Simulation summary

At the DFT (r2SCAN) level, the (001) surface of NbP [I41md] (NbAs-type structure, 17.2 Å slab, relaxed in the 1×1 cell, cut between atomic planes 1.91 Å apart, with Nb outermost on one side and P on the other, on the side cut with P outermost, for the outermost P atom) (remark: r2SCAN probably overstates the clean faces' magnetism; the clean faces are a reconstruction, which may need heat to form) shows an outward displacement from the ideal bulk position of -0.02 angstrom, an in-plane shift Δr∥ from the bulk lattice site of 0.00 angstrom, a q_Bader of -0.96 e and a minimum P-Nb distance of 2.533 angstrom.

At the DFT (r2SCAN) level, a (110)-oriented CHf surface [Fm-3m] (C atom 1.51 Å beneath the outermost atom of a relaxed 1×1 slab, Hf–C-terminated on both sides, thickness 16.4 Å, interlayer spacing 1.64 Å at the cleavage plane) shows an outward displacement from the ideal bulk position of 0.08 angstrom, an in-plane shift Δr∥ from the bulk lattice site of 0.00 angstrom, a q_Bader of -2.02 e and a minimum C-Hf distance of 2.17 angstrom.

At the DFT (r2SCAN) level, a (0001)-oriented AlN surface [P63mc] (19.9 Å wurtzite slab, 1×1 in-plane cell, relaxed, cut plane between layers 1.90 Å apart, Al/N-terminated, terminating Al atom of the Al face) (remark: may depend on the slab's thickness) shows an outward displacement from the ideal bulk position of -0.01 angstrom, an in-plane shift Δr∥ from the bulk lattice site of 0.00 angstrom, a q_Bader of 1.99 e, a minimum Al-N distance of 1.885 angstrom and a site-resolved magnetic moment of 0.07 μ_B.

At the DFT (PBEsol) level, a kink in a ledge lying along [1-11] on the (110) surface plane of AlNi [Pm-3m] (unreconstructed vicinal (6 5 -2) surface, kink spacing 8.3 Å, terrace width 7.7 Å, kink short by 0.5 Al atoms relative to bulk and terraces, Al atom with 11 neighbours within 2.98 Å) shows a displacement u⊥ from the bulk lattice site (normal to the vicinal plane, positive outwards) of 0.15 angstrom and a mean signed deviation of bond lengths from their bulk values of 1.2 %.

According to DFT (r2SCAN), a (001)-oriented AsNb surface [I41md] (NbAs prototype, asymmetric slab 17.6 Å thick, relaxed (1×1) cell, interplanar gap at the cut 1.97 Å, Nb and As terminations, Nb site 1.00 Å beneath the outermost atom of the Nb-terminated surface) (remark: r2SCAN probably overstates the clean faces' magnetism; the clean faces are a reconstruction, which may need heat to form) has an outward displacement from the ideal bulk position of -1.18 angstrom, an in-plane shift Δr∥ from the bulk lattice site of 1.73 angstrom, a q_Bader of 0.96 e and a minimum Nb-As distance of 2.642 angstrom.

At the DFT (r2SCAN) level, the (0001) surface of SiC [P63mc] (6H polytype, 30.2 Å slab, relaxed in the 1×1 cell, cut between atomic planes 1.89 Å apart, with Si outermost on one side and C on the other, on the side cut with Si outermost, for the outermost Si atom) (remark: may depend on the slab's thickness) shows an outward displacement from the ideal bulk position of -0.01 angstrom, an in-plane shift Δr∥ from the bulk lattice site of 0.00 angstrom, a q_Bader of 2.06 e, a minimum Si-C distance of 1.88 angstrom and a site-resolved magnetic moment of 0.27 μ_B.

According to DFT (r2SCAN), a (111)-oriented Al2MgO4 surface [Fd-3m] (spinel structure, 18.7 Å slab, relaxed in the 1×1 cell, a corrugated cut whose sides interlock by 0.65 Å, with Mg outermost on one side and O on the other, on the side cut with Mg outermost, for the Al atom 1.77 Å below the outermost atom) (remark: may depend on the slab's thickness) has an outward displacement from the ideal bulk position of 0.23 angstrom, an in-plane shift Δr∥ from the bulk lattice site of 0.12 angstrom, a q_Bader of 2.52 e, a minimum Al-O distance of 1.834 angstrom and a site-resolved magnetic moment of 0.00 μ_B.

According to DFT (r2SCAN), the (100) surface of TiAl3 [I4/mmm] (D022 structure, 15.3 Å slab, relaxed in the 1×1 cell, cut between atomic planes 1.91 Å apart, with Ti and Al outermost on both sides, for the Al atom 1.91 Å below the outermost atom) (remark: r2SCAN probably overstates the clean faces' magnetism) has an outward displacement from the ideal bulk position of 0.03 angstrom, an in-plane shift Δr∥ from the bulk lattice site of 0.00 angstrom, a q_Bader of -0.25 e and a minimum Al-Al distance of 2.704 angstrom.

At the DFT (PBEsol) level, a kink in the A-type step on the (111) surface of Ni [Fm-3m] (for the nickel atom having 6 neighbors in a 2.94 Å radius, on the unreconstructed high-index (659) face with one kink every 8.6 Å and 8.1 Å wide terraces) shows a displacement u⊥ from the bulk lattice site (normal to the vicinal plane, positive outwards) of -0.14 angstrom, a mean signed deviation of bond lengths from their bulk values of -2.8 %, an occupied d-band center relative to the Fermi level of -1.62 eV and a site-resolved magnetic moment of 0.77 μ_B.

According to DFT (r2SCAN), a (01-11)-oriented Al2O3 surface [R-3c] (corundum-type structure, 11.8 Å slab, relaxed in the 1×1 cell, a corrugated cut whose sides interlock by 0.44 Å, with O outermost on both sides, for the O atom 0.89 Å below the outermost atom) (remark: may depend on the slab's thickness) has an outward displacement from the ideal bulk position of 0.17 angstrom, an in-plane shift Δr∥ from the bulk lattice site of 0.20 angstrom, a q_Bader of -1.62 e and a minimum O-Al distance of 1.689 angstrom.